C$_8$H$_4$Br$_6$ (P2$_1$/c, no. 14) was studied in r2SCAN+rVV10, where its mean Bader charge on carbon atoms equals -0.01 e, its mean Bader charge on hydrogen atoms equals 0.08 e and its mean Bader charge on bromine atoms equals -0.04 e.

Within r2SCAN+rVV10, As1 K2 Tl1 (Pbcm, no. 57) is found to have a volume of 32.2 Å³/atom.

Pt1 Ru1 Zr6 (I4/mmm, no. 139) was studied in r2SCAN meta-GGA, where its elastic tensor component C$_{11}$ equals 184 GPa, its elastic tensor component C$_{12}$ equals 105 GPa, its elastic tensor component C$_{13}$ equals 93.8 GPa, its elastic tensor component C$_{33}$ equals 150 GPa, its elastic tensor component C$_{44}$ equals 63.9 GPa and its elastic tensor component C$_{66}$ equals 30.4 GPa.

Ba1 F7 W1 (P2$_1$/m, no. 11) was studied in r2SCAN+U, where its magnetisation μ$_{0M}$ equals 0.090 T.